Computed values

With LDA, we obtain for a slab model of the (010) surface of Cr2B (~7 Å thick) a density of states within about 0.2 eV of the Fermi energy of 1.166 states/eV per atom.
With PBEsol, we obtain for Ni substituting for Cu in Cu2CdGeTe4 (space group I-42m) (1 in 8) (remark: doubtful) a total spin magnetic moment of the cell of 0.237 Bohr magnetons and a largest atomic spin magnetic moment of 0.120 Bohr magnetons.
Calculations on the orthorhombic Rh2Sb(100) surface (space group Pnma, #62) (11.4 Å slab) with PBEsol yield a surface energy γ of 1.43 J/m².
With PBEsol, we obtain for a neutral P-on-Al antisite (next to 2 P and 2 Sb) in In2AlPSb2 (space group Cm) (36-atom cell, from the pure elements) an E_f of 1.68 eV.
Calculations on a neutral missing Pt atom in cubic Ra2ScPtO6 (space group Fm-3m, #225) (40-atom simulation cell, with respect to the elemental phases) with LDA (remark: doubtful: it includes the strain energy of another functional's geometry) yield an E_f of 8.23 eV.
With PBEsol, we obtain for a Br-on-Cl substitution in a sheet of Li2HfCl6 (substituted fraction x = 1/24) a ΔE_sub of 0.43 eV.
Calculations on the orthorhombic Fe5NiAl6(010) surface (space group Cmmm, #65) (6.0 Å slab) with PBEsol+SOC yield a density of states within about 0.2 eV of the Fermi energy of 1.109 states/eV per atom, a largest atomic spin magnetic moment of 1.806 Bohr magnetons and a largest orbital moment magnitude on any atom of 0.083 Bohr magnetons.
With r2SCAN+rVV10, we obtain for a two-dimensional crystal of 1T-Ta2CS2 (2L) an electron work function of 5.54 eV.